Calculated properties

* otherwise H-passivated 4H-SiC(000-1) surface with bilayer-high steps, reaction Br* + H* → HBr(g) (recombinative desorption) at two neighbouring atoms of a step's edge (Si-Br and Si-H), 2.62 nm² surface cell: r2SCAN+rVV10 (remark: the saddle may be that of another motion) d(Br–H) at the TS (bond formed) 1.42 Å, TS bond length of the Si–H bond that is cleaved 4.05 Å, TS bond length of the Si–Br bond that is cleaved 4.03 Å, ν_i(TS), lower bound 156 cm^-1
* hydroxylated anatase TiO₂(001) carrying 4.7 singly coordinated OH per nm², etch step HBr(g) → Br (on 1 Ti) + H (on 1 O) (HBr splitting its H-Br bond, starting over Ti and O), 1.28 nm² surface cell: r2SCAN+rVV10 Br-H separation at the saddle point (bond broken in the reaction) 1.61 Å, ω_imag at the TS, lower bound on its absolute value 440 cm^-1
* otherwise H-covered Si(110), reaction Br* + H* → HBr(g) (recombinative desorption) at two bonded surface atoms (Si-Br and Si-H), 1.25 nm² cell: r2SCAN+rVV10 (remark: the saddle may be that of another motion) d(Br–H) at the TS (bond formed) 1.49 Å, TS bond length of the Si–H bond that is cleaved 2.20 Å, TS bond length of the Si–Br bond that is cleaved 3.77 Å, ν_i(TS), lower bound 13 cm^-1